First-principles data

orthorhombic RbAlCrF6 [Imma] by r²SCAN+U -> formation energy -3.34 eV per atom